{"formula": "tetragonal Be3Te2I2", "sg": "I-42d, no. 122", "xc": "r2SCAN+rVV10", "volume [Å³ per atom]": 25.9}
{"formula": "HfO2: polar orthorhombic HfO2 with 1 O, 1 Y and 2 H added, and 1 Hf removed, in charge state +1, structure d39a9a", "xc": "DFT (r2SCAN)", "energy from the start [eV]": -0.67}
{"formula": "c-Zr3N4", "sg": "I-43d, no. 220", "xc": "DFT (r2SCAN)", "formation energy [eV per atom]": -1.75}
{"formula": "chalcostibite-type CuSbSe2", "xc": "DFT (PBE)", "formation energy [eV per atom]": -0.21, "experiment": "formation enthalpy = -98.5 kJ/mol (298 K, EMF)"}
{"formula": "B2 YAg", "case": "(211) face", "xc": "DFT (r2SCAN)", "work function [eV]": 3.17}
{"formula": "hexagonal Sr-Pd compound SrPd5", "sg": "P6/mmm, no. 191", "case": "(21-31) face", "xc": "DFT (r2SCAN)", "work function [eV]": 4.17}
{"formula": "double perovskite LiBa2ReO6", "xc": "hybrid DFT (HSE06)", "calculated band gap [eV]": 3.25}
{"formula": "Cs2LaGaS4", "sg": "C2", "xc": "hybrid DFT (HSE06)", "calculated band gap [eV]": 3.47}
{"formula": "LuSF", "sg": "R-3m", "xc": "r2SCAN, with faces that a learned potential relaxed and DFT didn't", "formation energy of a 5 nm particle, from slabs that a learned potential relaxed and DFT didn't [eV per atom]": -3.101}
{"formula": "Sr3PO4N", "sg": "Cc", "xc": "r2SCAN+U ΔSCF, scaled to measurement", "energy of Eu²⁺'s lowest 4f-5d absorption [eV]": 2.32, "energy of Eu²⁺'s 5d-4f emission [eV]": 1.98}
{"formula": "trigonal barium magnesium iodide (BaMg2I6)", "sg": "P-31m, no. 162", "xc": "r2SCAN+rVV10", "magnetic moment [μB per atom]": 0.00}
{"formula": "layer of Ga19In17N36 30 nm thick containing calcium impurities", "xc": "VASP (HSE06 on PBE+U geometries)", "level above the valence edge [eV]": 0.5124, "barrier to electron capture [eV]": 0.267, "log10 of the SRH lifetime [s]": -6.31, "log10 of the internal quantum efficiency at 10 A/cm² [%]": 1.86}
{"formula": "B2 AuZn", "sg": "Pm-3m, no. 221", "case": "(221) face", "xc": "DFT (r2SCAN)", "surface energy [J/m²]": 0.93}
{"formula": "tetragonal actinium technetium germanide (AcTcGe)", "sg": "P4/nmm, no. 129", "xc": "r2SCAN+rVV10", "volume [Å³ per atom]": 23.8}
{"formula": "magnesium-doped AlN with a dopant concentration of 10^17.85 cm⁻³, annealed at 800 °C after growth at 1400 °C, an anion share of 1 and a hydrogen partial pressure of 10^−1 bar", "xc": "Our DFT code (r2SCAN)", "remark": "hydrogen from H2 or its compound with the anion, whichever gives it the lower chemical potential", "Fermi level at 300 K [eV]": 0.214, "supersaturation [eV]": -0.958}
{"formula": "cubic Ca3AsN", "sg": "Im-3, no. 204", "xc": "DFT (PBEsol)", "magnetic moment [μB per atom]": 0.00}
{"formula": "tetragonal cesium rhodium germanide (CsRh2Ge2)", "sg": "I4/mmm, no. 139", "xc": "DFT (r2SCAN)", "density [g/cm³]": 6.37, "energy above competing phases [meV/atom]": 24, "cohesive energy [eV/atom]": 4.33, "states at Fermi level [per eV per atom]": 0.50}
{"formula": "chalcopyrite CuAlS2", "xc": "hybrid DFT (HSE06)", "calculated band gap [eV]": 3.16, "experiment": "band gap = 3.5 eV (chalcopyrite, direct)"}
{"formula": "Cu2BeS2", "sg": "P41212", "xc": "DFT (r2SCAN)", "magnetic moment [μB per atom]": 0.00}
{"formula": "Sc4O4SeS", "sg": "P2/m", "xc": "r2SCAN+rVV10", "calculated band gap [eV]": 1.83}
{"formula": "orthorhombic sodium scandium hafnium oxide (NaScHfO4)", "sg": "Pmc21, no. 26", "xc": "DFT (r2SCAN)", "hole self-trapping energy [eV]": 0.68, "depth of the self-trapped hole's level [eV]": 2.04}
{"formula": "orthorhombic Nd4O4Se3", "sg": "Amm2, no. 38", "xc": "DFT (r2SCAN)", "shear modulus [GPa]": 35, "Young's modulus [GPa]": 92}
{"formula": "OsAl", "sg": "Pm-3m", "xc": "DFT (r2SCAN)", "magnetic moment [μB per atom]": 0.00}
{"formula": "10^18.3 cm⁻³ Na-doped SnSe from growth at 300 °C and anion share 1", "xc": "Our DFT code (r2SCAN)", "remark": "an upper limit", "log10 of the compensating charge per cm³": 12}